First-principles data

compound & space group & functional & result \\
\hline
KMo$_{2}$SbO$_{8}$ & #2 & r²SCAN & electron mass (at 6° from a) 3.0 m_e; electron mass (at 8° from the normal to the ab plane) 6.4 m_e \\
MnGa2AlS6 & C2/c & r²SCAN & electron mass (along b) 0.62 m_e; electron mass (at 15° from a) 1.4 m_e; electron mass (at 15° from the normal to the ab plane) 3.7 m_e \\
Tl$_{3}$Al$_{7}$S$_{12}$ & #4 & r²SCAN & electron mass (along b) 1.7 m_e; electron mass (along c) 1.8 m_e; electron mass (normal to the bc plane) 4.4 m_e \\
CsVMo$_{2}$O$_{8}$ & #164 & r2SCAN+U & electron mass (in the ab plane) 10 m_e \\
BaNiCo$_{2}$F$_{8}$ & #2 & r2SCAN+U & electron mass (at 8° from b) 2.2 m_e; electron mass (at 9° from the normal to the bc plane) 3.6 m_e; electron mass (at 7° from c) 7.1 m_e \\
Sr$_{2}$Ag$_{2}$ZrS$_{5}$ & #12 & r²SCAN & electron mass (along b) 0.26 m_e; electron mass (at 10° from a) 0.87 m_e; electron mass (at 10° from the normal to the ab plane) 4.1 m_e \\
SrCaYBiO6 & P-1 & r²SCAN & electron mass (at 2° from [011]) 0.66 m_e; electron mass (at 22° from [11−1]) 0.67 m_e; electron mass (at 16° from a) 0.89 m_e \\
KTlTiF$_{6}$ & #149 & r²SCAN & electron mass (in the ab plane) 48 m_e; electron mass (along c) 12 m_e \\
TlCaScBr$_{6}$ & #163 & r2SCAN+rVV10 & electron mass (in the ab plane) 3.3 m_e; electron mass (along c) 2.4 m_e \\
Li$_{2}$O$_{2}$ & #187 & r²SCAN & electron mass (in the ab plane) 4.3 m_e; electron mass (along c) 0.26 m_e \\
CePN$_{3}$ & #63 & r²SCAN & electron mass (along c) 16 m_e; electron mass (along b) 17 m_e; electron mass (along a) 24 m_e \\
PuSeF & P21/m & r²SCAN & electron mass (along a) 2.6 m_e; electron mass (along b) 12 m_e \\